Calculated properties

At the r2SCAN level, Zr2N2O (space group I4/mmm) (-0.8% biaxial strain in the (001) plane) shows a strain normal to the (001) plane of 0.724 %.
At the LDA level, tetragonal GaCu₂Sc (space group No. 123) shows a density of states within about 0.2 eV of the Fermi level of 0.467 states/eV per atom and a mean Fermi velocity of 5.102 10⁵ m/s.
According to AFQMC, ZnTe (space group F-43m) has a cohesive energy of 2.461 eV/atom. Experimentally, it has a cohesive energy of 2.28 eV per atom (printed per chemical bond, four bonds per atom pair).
At the PET-MAD-S 1.6 (machine-learned potential) level, trigonal Li₂CaSrP₂ (space group No. 164) shows a shear modulus (Hill average) of 40.04 GPa, a Young's modulus (Hill average) of 93.98 GPa, an elastic constant C11 of 114.1 GPa, an elastic constant C12 of 21.39 GPa, an elastic constant C13 of 24.85 GPa and an elastic constant C33 of 70.69 GPa.
At the PET-OMAD-S (machine-learned potential) level, monoclinic SrCN₂ (space group No. 12) shows a bulk modulus of 60 GPa.
At the PET-OMAD-S+D3(BJ) (machine-learned potential) level, monoclinic HgZnMgO₃ (space group No. 10) (-1% uniaxial strain along [001]) shows a volume of 11.4 Å³ per atom.
At the HSE06 level, trigonal TaSi₅C₆ (space group No. 156) (remark: doubtful: it includes the strain energy of another functional's geometry) shows an energy of formation of -0.15 eV per atom.
At the r2SCAN level, rhombohedral Al₄InAs₄Sb (space group No. 160) shows a hole mass (harmonic mean over directions) of 0.265 m_e.